First-principles data

Within r²SCAN, Na3InP2O8 [C2/m] is found to have a distance to the next valence band of 0.31 eV.
K2Pb3(CO3)3F2 [P63/mmc] was studied in r2SCAN+rVV10, where its gap slope with pressure equals 0.8 meV/GPa, its calculated gap slope with log volume equals -0.04 eV, its calculated least direct gap slope with log volume equals -5.00 eV and its hydrostatic bulk modulus equals 53.9 GPa.
Within r²SCAN, SnAlLa3 [C2/m] is found to have a volume of 33.0 Å³ per atom.
Ir2Rh3Ni4 [C2/m] was studied in r²SCAN, where its sizes of spin moments (with spin-orbit coupling, Ir) equals 0.30 μB and its net spin moment (with spin-orbit coupling) equals 5.91 μB per formula unit.
Within r2SCAN+rVV10, C12H6F6N2O [C2/c] is found to have a volume of 10.5 Å³ per atom.
Within r2SCAN+U+rVV10, Fe3(SO4)4·14H2O [P-1] is found to have an electrons per atom (filled shells, Fe 3d) of 5.8, a band centre from the valence band top (filled shells, Fe 3d) of -6.61 eV, an electrons per atom (filled shells, H 1s) of 0.4, a band centre from the valence band top (filled shells, H 1s) of -9.37 eV, an electrons per atom (filled shells, S 3p) of 1.2 and a band centre from the valence band top (filled shells, S 3p) of -8.34 eV.
Within r²SCAN, AlAu2Mg6 [Immm] is found to have an interband ε2 (0.5 eV) of 176, an interband ε2 (0.75 eV) of 115, an interband ε2 (1 eV) of 84, an interband ε2 (1.25 eV) of 50, an interband ε2 (1.5 eV) of 33 and an interband ε2 (2 eV) of 16.
Within r²SCAN, AuCo6La12 [Im-3] is found to have a quadrupole coupling size (Co) of 32.6 MHz and a highest NQR line (Co) of 6.95 MHz.
Cu2CaS2 [P-3m1] was studied in r²SCAN, where its elastic constant (C11) equals 150 GPa, its elastic constant (C12) equals 52.0 GPa, its elastic constant (C13) equals 48.8 GPa, its elastic constant (C33) equals 152 GPa, its elastic constant (C44) equals 26.1 GPa and its elastic constant (C14) equals 7.5 GPa.
Within r2SCAN+rVV10, ordered SI0.5Cl0.5 [P-1] is found to have an electron density of states mass of 3.8 m_e, an effective density of conduction states at 300 K of 1.9e+20 per cm³, a distance to the next conduction band of 0.47 eV, a hole mass of 1.7 m_e, a hole density of states mass of 2.9 m_e and an effective density of valence states at 300 K of 1.2e+20 per cm³.
Within r2SCAN+U+rVV10 shifted to the HSE06 gap, RbYVBr6 [P-31c] is found to have an onset of direct absorption at 1 per μm of 4.17 eV, a calculated onset above band gap of 0.12 eV, an onset of direct absorption at 10 per μm of 5.92 eV, a direct absorption at 589 nm of 0.00 per μm and an efficiency of an ideal solar cell 0.5 μm thick by direct absorption of 0.0 %.
GaCaLiP2 [C2/m] was studied in r²SCAN, where its energy of formation equals -0.89 eV per atom.
Pa2LiO5 [C2/c] was studied in r²SCAN, where its mean Bader charge (Li) equals 0.89 e, its mean Bader charge (Pa) equals 2.84 e and its mean Bader charge (O) equals -1.32 e.
In2Pt2Ca3 [Pbcm] was studied in r²SCAN, where its nearest neighbours (Pt–In) equals 2.71 Å, its nearest neighbours (Ca–Pt) equals 3.02 Å and its nearest neighbours (Ca–In) equals 3.20 Å.
Within r²SCAN, YMg2Al5 [I4/mmm] is found to have a shear modulus of 44.4 GPa, a Young's modulus of 110 GPa, a Poisson ratio of 0.23, a density of 2.96 g/cm³, a hydrostatic bulk modulus of 68.6 GPa and a universal anisotropy index of 0.55.
TiSiTe6 [C2/m] was studied in r2SCAN+rVV10, where its energy above hull equals 28 meV/atom, its cohesive energy equals 3.41 eV/atom, its density equals 5.96 g/cm³ and its formation energy with spin-orbit coupling equals -0.308 eV/atom.
Within r²SCAN, Mn2Pd3Pt7 [Fmmm] is found to have a largest spin moment within a sphere of 4.11 μB.
PuAg2NaBr6 [R-3] was studied in r2SCAN+rVV10, where its electron density of states mass equals 16 m_e, its effective density of conduction states at 300 K equals 1.6e+21 per cm³, its distance to the next conduction band of its spin equals 0.00 eV, its distance to the conduction bottom of the other spin equals 1.53 eV, its hole density of states mass equals 24 m_e and its effective density of valence states at 300 K equals 2.9e+21 per cm³.
Within r²SCAN, NbHf2Si2 [P4/mbm] is found to have a quadrupole coupling size (Nb) of 10.5 MHz, a highest NQR line (Nb) of 1.76 MHz, a field gradient Vzz (Si) of 1.84 ×10²¹ V/m² and a field gradient's asymmetry (Si) of 0.70.
Within r2SCAN+rVV10, Sr3SnH2 [Cmcm] is found to have an energy above hull of 3 meV/atom, a cohesive energy of 3.05 eV/atom, a density of 3.98 g/cm³ and a formation energy with spin-orbit coupling of -0.726 eV/atom.
Within r2SCAN+rVV10 shifted to the HSE06 gap, PuNaBr4 [C2/m] is found to have an onset of direct absorption at 1 per μm of 3.89 eV, a calculated onset above band gap of 0.47 eV, an onset of direct absorption at 10 per μm of 5.80 eV, a direct absorption at 589 nm of 0.00 per μm and an efficiency of an ideal solar cell 0.5 μm thick by direct absorption of 0.3 %.
Within r²SCAN, Ti2AgC [P63/mmc] is found to have a wavelength (dip in reflectance) of 420 nm and a reflectance (dip in reflectance) of 35 %.
Within r²SCAN, AlAuAg2 [P4/nmm] is found to have a mean Bader charge (Ag) of -0.09 e, a mean Bader charge (Au) of -1.60 e and a mean Bader charge (Al) of 1.78 e.
In2LaSb2 [Cmcm] was studied in r2SCAN+rVV10, where its reflectance (450 nm) equals 61 %, its reflectance (550 nm) equals 60 %, its reflectance (633 nm) equals 61 % and its reflectance (650 nm) equals 61 %.
Within r2SCAN + SOC, C12H13BN8 [P2_1] is found to have a valence spin splitting of 0.00 meV and a conduction spin splitting of 0.00 meV.
Within r2SCAN+rVV10, Ca5GeSe6 [C2/m] is found to have a shear modulus of 36.8 GPa, a Young's modulus of 90.2 GPa, a Poisson ratio of 0.23, a density of 4.09 g/cm³, a hydrostatic bulk modulus of 55.2 GPa and a universal anisotropy index of 0.60.
Ni2LaP2 [P4/nmm] was studied in r²SCAN, where its field gradient Vzz (La) equals -0.10 ×10²¹ V/m², its field gradient's asymmetry (La) equals 0.00, its quadrupole coupling size (La) equals 0.474 MHz and its highest NQR line (La) equals 0.102 MHz.
Within r2SCAN+U+rVV10, Fe2Cu2Br7 [C2/c] is found to have an electrons per atom (filled shells, Cu 3d) of 9.7, a band centre from the valence band top (filled shells, Cu 3d) of -1.46 eV, an electrons per atom (filled shells, Fe 3d) of 6.2, a band centre from the valence band top (filled shells, Fe 3d) of -4.29 eV, an electrons per atom (filled shells, Br 4p) of 5.5 and a band centre from the valence band top (filled shells, Br 4p) of -2.72 eV.
AuSbSe [Pca2_1] was studied in r2SCAN+rVV10 shifted to the HSE06 gap, where its refractive index at 589 nm (along a) equals 3.12, its refractive index at 589 nm (along b) equals 5.08 and its refractive index at 589 nm (along c) equals 5.10.
Within r²SCAN, Au4CuY5 [P4/mmm] is found to have a resistivity times mean free path along worst axis of 18.5 ×10⁻¹⁶ Ω m².
MnRb2Br6 [Fm-3m] was studied in r2SCAN+U+rVV10 shifted to the HSE06 gap, where its refractive index at long wavelengths equals 2.36, its electronic permittivity equals 5.59, its refractive index at 589 nm equals 2.08, its onset of direct absorption at 1 per μm equals 1.46 eV, its calculated onset above band gap equals 0.35 eV and its onset of direct absorption at 10 per μm equals 1.64 eV.
Within HSE, SrMg30CrO32 [P4/mmm] is found to have a calculated band gap of 2.43 eV.